DFT results

Calculations on Mg at the Σ13 symmetric tilt grain boundary of fcc Cu with boundary plane (510) and tilt axis [001] (solute coverage of one atom per 0.98 nm²) with r2SCAN meta-GGA (remark: not checked against measurements) yield a FS segregation energy with the solute in its most stable site on either fracture surface, substitutional site in bulk Cu as zero (negative = bound) of -0.93 eV.